First-principles data

Calculations on an N atom (in C4H13N2OV; bonded to 2 C and V; one of 2 alike) of the adsorbed product of the step O-V(NMe2)3* + H2O → O-V(NMe2)2(OH)* + HNMe2 (earlier: V(NMe2)4 binds at O-H and loses NMe2 as HNMe2) on (101) surface of α-cristobalite SiO$_2$ with a single-silanol density of 4.9 nm⁻² (coverage = 0.61/nm2) with r2SCAN ΔSCF on r2SCAN+rVV10 geometries (remark: not checked against measurements; the product may have lower forms) yield a N 1s core-level shift with respect to N bound to 3 H atoms in gaseous NH$_3$ of -1.44 eV, a N 1s binding-energy shift excluding final-state relaxation, relative to N coordinated to 3 H in gaseous NH$_3$ of 1.57 eV and an electronic relaxation part of the nitrogen 1s XPS shift, referenced to N attached to 3 H in NH$_3$ vapour of -3.01 eV.
Calculations on Si3H8 adsorbed on Ni-terminated δ-Ni2Si(100) (axes b < a < c) precovered with 5.7 CO per nm² (1.05 nm² cell) with r2SCAN+rVV10//rev-vdW-DF2 (remark: the same calculation in rev-vdW-DF2 missed its lab check on clean surfaces; the layer rearranges into a higher form than its reference, and a lower one may exist; it may split as it lands; an adsorbate has partly split) yield a change in E$_{ads}$ with respect to the pristine surface (positive = less strongly bound) of 2.26 eV.
With HSE06 hybrid DFT, we obtain for N on O's site near the interface of amorphous Al2O3 on amorphous InGaZnO4 (1.8 Å into the amorphous InGaZnO4 from interface 2, at a site bonded to 2 In + 2 Zn) (remark: one site in one model) a total spin moment in charge state +3 of 0.00 μ_B, a d(N–O), shortest bond of the N atom, q = +3 of 1.399 Å and an IAO charge of the N atom, charge state +3 of -0.41 e.
With optB88-vdW//rev-vdW-DF2, we obtain for decomposition of Ir(CH$_2$CHCH)* to Ir* + CH$_2$CHCH* on Si-terminated IrSi(011), axes b < a < c, pre-dosed with 15.3 Si per nm² (lateral cell area: 1.57 nm²) (remark: the same calculation in rev-vdW-DF2 missed its lab check on clean surfaces' barriers; the surface itself rearranges; an adsorbed state may be short-lived; the layer is metastable; the barrier may be too low, as DFT didn't follow the whole path) a reverse barrier referenced to the products adsorbed separately of 1.13 eV.
With r2SCAN meta-GGA, we obtain for one additional F atom incorporated in an amorphous W$_{64}$B$_{20}$N$_{16}$ matrix (mean of the per-cell values) (remark: not checked against measurements; one hop may have a higher saddle; a cell of the glass isn't fully settled; the settled glass's own saddles weren't calculated, which makes the barrier unsure; an unconverged hop may be higher; leaves out a cell with no converged saddle; a learned potential made the glass) a ΔZPE of the permeation activation energy, from gas-phase F$_2$ of 0.02 eV.
With DFT (PBEsol), we obtain for a single Co adatom on the Ru_0.75Pb_0.25 top layer of Ru(0001) (remark: a lower site may have been missed; the adatom is metastable, as it's lower once it enters or rearranges the surface; the added element's arrangement is assumed) an energy change upon incorporation by exchange with a surface atom of -2.009 eV.
With harmonic transition-state theory on rev-vdW-DF2, we obtain for the reaction CHNH2* → CHNH* + H* on Al/Cu-terminated θ-CuAl2(101) (remark: this method missed its lab check on barriers) a log10 of the forward rate coefficient in s⁻¹ at 200 °C of 4.4, a log10 of the forward rate coefficient in s⁻¹ at 300 °C of 6.0, a log10 of the forward rate coefficient in s⁻¹ at 400 °C of 7.1 and a log10(k$_{rev}$/s⁻¹) at 300 °C, per site at unit coverages of 2.8.
With RPBE at r2SCAN's lattice, we obtain for N on O's site next to interstitial H in cubic Y2O3 [Ia-3] (charge 0, C1 symmetry, local vibrational mode: the 2nd highest of 3, a bend or wag of H across its bond to N) a harmonic wavenumber ν̃ of 879 cm⁻¹.
With r2SCAN+rVV10, we obtain for monolayer Ga$_2$Se$_3$ in the α-In$_2$Se$_3$ structure (under -4% biaxial strain, uniform switching at fixed cell, starting from the lower metal fourfold and the upper sixfold, s measured as path length over all atoms) (remark: not checked against measurements) a V(top vacuum) − V(bottom vacuum) at s = 2.1 Å of 0.00 V.
Calculations on the band of the rock of CH3 bonded to N (mixed with the antisymmetric N-C stretch of CH3 bonded to N; the 3rd highest in wavenumber of 3 such; 2 modes per cell) at the reacting site after the step Si-H* + Mo(NtBu)2(NMe2)2 → Si-Mo(NtBu)2(NMe2)* + HNMe2 on H–Si(100)(2×1) with one Si–H bond per dimer atom (A$_{cell}$ = 1.2 nm²) with r2SCAN+rVV10 (remark: the product may have lower forms) yield an assigned motion's contribution to the vibrational band of 73 %.
Calculations on the reactant complex of the gas-phase protolysis Ru(acac)2(CO)2 + HCOOH → Ru(HCOO)(acac)(CO)2 + Hacac (singlet; Hacac: acetylacetone (enol), acac: acetylacetonate) with ωB97X-D3(BJ) yield a S$_{rel}$ (298 K, 1 bar, separated reactants as zero) of -169.2 J/(mol K) and a q$_{Hirshfeld}$ (first reactant fragment) of 0.08 e.
With harmonic transition-state theory on rev-vdW-DF2, we obtain for the MoSi$_2$(10-11) surface reaction MoBr$_2$* → MoBr* + Br* (hexagonal crystal structure, Si-terminated slab) (remark: this method missed its lab check on barriers; the surface itself rearranges) a log10(k$_{rev}$/s⁻¹) at 300 °C, per site at unit coverages of 7.3.
Calculations on Cl at the bcc W Σ11 (113)[1-10] symmetric tilt boundary (1 solute atom per 1.00 nm²) with r2SCAN meta-GGA (remark: only its sign was checked against measurements) yield a Δ(2γ_int) per solute atom in the Rice-Wang model, solute in the as-cleaved position (negative = embrittling) of -4.65 eV and a ΔW$_{sep}$ per unit area, no solute redistribution after cleavage of -0.75 J/m2.
With LAK on r2SCAN geometries, we obtain for an O atom (bonded to 2 Ga and 1 Zn; 3.53 Å from the defect) at interstitial H (charge +1; as a hydroxyl; nearest metals Ga at 2.4 Å, Zn at 2.6 Å, Zn at 2.6 Å, Ga at 2.6 Å and Zn at 2.7 Å) in a-Ga-Zn-O (cation ratio Ga:Zn = 1:1) (remark: such values missed their lab check; a learned potential made the glass) a ¹⁷O QCC (C_Q) of 4.38 MHz.
Calculations on B on the Ga site paired with Cd on the Ga site in wurtzite GaN (charge -1, C1 symmetry, local vibrational mode: the 5th highest of 7, in a phonon gap) with r2SCAN meta-GGA (remark: its lab check passed, but had no case like this) yield a ¹¹B→¹⁰B isotope shift of the harmonic frequency for the defect's B atom of 4.3 cm⁻¹.
Calculations on Pd$_2$Si [P-62m] (Fe$_2$P structure, sheared on the (0001) plane in the [-12-10] direction, all other stresses zero) with r2SCAN meta-GGA yield an energy increase ΔE relative to the unsheared crystal at 15.4% shear strain of 87.4 meV per atom, an energy increase ΔE relative to the unsheared crystal at 17.5% shear strain of 106.1 meV per atom and an energy increase ΔE relative to the unsheared crystal at 21% shear strain of 133.9 meV per atom.